PBE+D3(BJ) run on HfZrS2Se2 in Cm, sheet, 1 layer finished: EA = 5.15 eV